Simulation summary

crystal  symmetry  method  result
intermetallic Y2NiOs3  R-3m  r²SCAN  shortest Os–Os bond length 2.61 Å; NN Ni–Os separation 2.66 Å; NN Y–Ni separation 3.07 Å
Sc2CoRu5B2 (scandium cobalt ruthenium boride)  P4/mbm  r²SCAN  NN Ru–B separation 2.18 Å; NN Co–Ru separation 2.56 Å; NN Sc–B separation 2.64 Å
intermetallic CrZn3  I4/mmm  r²SCAN  shortest Zn–Zn bond length 2.66 Å; NN Cr–Zn separation 2.68 Å
VCr2Rh9  P4/mmm  r²SCAN  shortest Rh–Rh bond length 2.65 Å; NN V–Rh separation 2.65 Å; NN Cr–Rh separation 2.66 Å
Ca12MgCu5  Immm  r²SCAN  shortest Cu–Cu bond length 2.43 Å; NN Ca–Cu separation 2.99 Å; NN Ca–Mg separation 3.60 Å
RaUO4  Pbcm  r²SCAN  NN U–O separation 1.91 Å; NN Ra–O separation 2.80 Å
Sm5DyN6 (samarium dysprosium nitride)  C2/m  r²SCAN  NN Dy–N separation 2.48 Å; NN Sm–N separation 2.50 Å
ScTa2Ru5B2 (scandium tantalum ruthenium boride)  Cmmm  r²SCAN  NN Ru–B separation 2.19 Å; NN Ta–Ru separation 2.64 Å; NN Sc–B separation 2.68 Å; NN Ta–B separation 2.71 Å